Ta2Nb10InSn3 intermetallic (Pmmm) by DFT (r2SCAN) → mean Bader charge (Ta) 0.24 e, mean Bader charge (Nb) 0.32 e, mean Bader charge (In) -0.80 e, mean Bader charge (Sn) -0.95 e
Ca2Au9Zn2Sn (C222) by DFT (r2SCAN) → mean Bader charge (Ca) 1.48 e, mean Bader charge (Au) -0.53 e, mean Bader charge (Zn) 0.56 e, mean Bader charge (Sn) 0.69 e
Zr2Au6In intermetallic (C2/m) by DFT (r2SCAN) → mean Bader charge (Zr) 1.83 e, mean Bader charge (Au) -0.74 e, mean Bader charge (In) 0.80 e
CaPd3Ge2 (C2/m) by DFT (r2SCAN) → mean Bader charge (Ca) 1.43 e, mean Bader charge (Pd) -0.50 e, mean Bader charge (Ge) 0.04 e
lithium cadmium plutonium chloride Li2CdPuCl8 (P2/m) by r2SCAN+U → mean Bader charge (Li) 0.92 e, mean Bader charge (Cd) 1.24 e, mean Bader charge (Pu) 2.31 e, mean Bader charge (Cl) -0.67 e
Zr2TiZn6 intermetallic (P6/mmm) by DFT (r2SCAN) → mean Bader charge (Zr) 1.32 e, mean Bader charge (Ti) 1.24 e, mean Bader charge (Zn) -0.65 e
Pt2InBi intermetallic (P-6m2) by DFT (r2SCAN) → mean Bader charge (Pt) -0.81 e, mean Bader charge (In) 0.88 e, mean Bader charge (Bi) 0.73 e
C10H16F6N10O2Si (P-1) by r2SCAN+rVV10 → mean Bader charge (Si) 3.41 e, mean Bader charge (C) 1.00 e, mean Bader charge (O) -1.25 e, mean Bader charge (N) -1.33 e, mean Bader charge (H) 0.48 e, mean Bader charge (F) -0.87 e
SrWON2 (Pca21) by DFT (r2SCAN) → mean Bader charge (Sr) 1.59 e, mean Bader charge (W) 2.67 e, mean Bader charge (O) -1.32 e, mean Bader charge (N) -1.47 e
zirconium nitride Zr2N (R-3m) by DFT (r2SCAN) → mean Bader charge (Zr) 1.01 e, mean Bader charge (N) -2.02 e
FeCo7 (Fmmm) by DFT (r2SCAN) → mean Bader charge (Fe) 0.27 e, mean Bader charge (Co) -0.04 e
ZrPdAl5 intermetallic (P4/mmm) by DFT (r2SCAN) → mean Bader charge (Zr) 0.92 e, mean Bader charge (Pd) -3.70 e, mean Bader charge (Al) 0.56 e
barium plutonium oxide Ba3PuO6 (P21/c) by r2SCAN+U → mean Bader charge (Ba) 1.58 e, mean Bader charge (Pu) 2.64 e, mean Bader charge (O) -1.23 e
K2NaPO4 (I-4) by DFT (r2SCAN) → mean Bader charge (K) 0.86 e, mean Bader charge (Na) 0.88 e, mean Bader charge (P) 3.84 e, mean Bader charge (O) -1.61 e
nickel iron sulfide NiFeS4 (P21/c) by DFT (r2SCAN) → mean Bader charge (Ni) 0.77 e, mean Bader charge (Fe) 0.83 e, mean Bader charge (S) -0.40 e
Ba3As2O (Pbam) by r2SCAN+rVV10 → mean Bader charge (Ba) 1.34 e, mean Bader charge (As) -1.29 e, mean Bader charge (O) -1.45 e
HfRhIrSn intermetallic (I-4m2) by DFT (r2SCAN) → mean Bader charge (Hf) 1.74 e, mean Bader charge (Rh) -0.82 e, mean Bader charge (Ir) -1.39 e, mean Bader charge (Sn) 0.47 e
MgCu2 intermetallic (P63/mmc) by DFT (r2SCAN) → mean Bader charge (Mg) 1.56 e, mean Bader charge (Cu) -0.78 e
Sr2Ni2In3 (C2/m) by DFT (r2SCAN) → mean Bader charge (Sr) 1.29 e, mean Bader charge (Ni) -0.73 e, mean Bader charge (In) -0.37 e
yttrium rhodium germanide Y2Rh4Ge3 (Cmce) by DFT (r2SCAN) → mean Bader charge (Y) 1.72 e, mean Bader charge (Rh) -0.85 e, mean Bader charge (Ge) -0.01 e
C17H19ClO (P-1) by r2SCAN+rVV10 → mean Bader charge (C) 0.01 e, mean Bader charge (H) 0.07 e, mean Bader charge (O) -1.14 e, mean Bader charge (Cl) -0.34 e
thallium barium indium iodide TlBa2InI6 (R3) by r2SCAN+rVV10 → mean Bader charge (Tl) 0.60 e, mean Bader charge (Ba) 1.52 e, mean Bader charge (In) 0.65 e, mean Bader charge (I) -0.72 e
Hf6RhSb2 (P-62m) by DFT (r2SCAN) → mean Bader charge (Hf) 1.03 e, mean Bader charge (Rh) -2.49 e, mean Bader charge (Sb) -1.84 e
ScCuGa5 intermetallic (P4/mmm) by DFT (r2SCAN) → mean Bader charge (Sc) 1.43 e, mean Bader charge (Cu) -0.37 e, mean Bader charge (Ga) -0.21 e
Fe2Mo3O12 (iron(III) molybdate) (P-1) by r2SCAN+U → mean Bader charge (Fe) 2.02 e, mean Bader charge (Mo) 2.81 e, mean Bader charge (O) -1.04 e
Sr3MgI6Br2 (C2/m) by r2SCAN+rVV10 → mean Bader charge (Sr) 1.57 e, mean Bader charge (Mg) 1.68 e, mean Bader charge (I) -0.79 e, mean Bader charge (Br) -0.81 e
scandium zirconium tin carbide Sc3ZrSn2C2 (P3m1) by DFT (r2SCAN) → mean Bader charge (Sc) 1.63 e, mean Bader charge (Zr) 1.67 e, mean Bader charge (Sn) -1.05 e, mean Bader charge (C) -2.23 e
Co2NiPd (P4/nmm) by DFT (r2SCAN) → mean Bader charge (Co) 0.19 e, mean Bader charge (Ni) -0.16 e, mean Bader charge (Pd) -0.21 e
ZnAl4 (R-3m) by DFT (r2SCAN) → mean Bader charge (Zn) -0.41 e, mean Bader charge (Al) 0.10 e
barium yttrium oxide Ba2Y2O5 (C2/m) by DFT (r2SCAN) → mean Bader charge (Ba) 1.49 e, mean Bader charge (Y) 2.18 e, mean Bader charge (O) -1.47 e
NbMoIr2 (P4/mmm) by DFT (r2SCAN) → mean Bader charge (Nb) 1.35 e, mean Bader charge (Mo) 0.70 e, mean Bader charge (Ir) -1.03 e
Lu2Ti2O7 (lutetium dititanate) (P21) by DFT (r2SCAN) → mean Bader charge (Lu) 2.24 e, mean Bader charge (Ti) 2.32 e, mean Bader charge (O) -1.30 e